Computed values

clean (2 × 1) Si(001) surface, band of the bend of SiH bonded to Ge and two Si (2 modes per cell) at the reacting site after the step SiH2Cl2(g) → SiHCl2* + H* (at the two atoms of one dimer (bare Si and bare Ge)), lateral cell size 2.4 nm² by rev-vdW-DF2 (remark: the product may have lower forms) => intensity-weighted ⟨ν̃_harm⟩ 591 cm-1
(101) surface of α-cristobalite SiO2 with 4.9 Q³ silanols/nm², band of the antisymmetric deformation of CH3 bonded to N (8 modes per cell) at the reacting site before the step O-Hf(C5H5)(NMe2)2* → O-HfH(C5H5)(NMe2)* + MeN=CH2 (earlier: HfCp(NMe2)3 binds at O-H and loses NMe2 as HNMe2), lateral cell size 1.6 nm² by rev-vdW-DF2 (remark: such values missed their lab check in r2SCAN+rVV10) => intensity-weighted ⟨ν̃_harm⟩ 1438 cm-1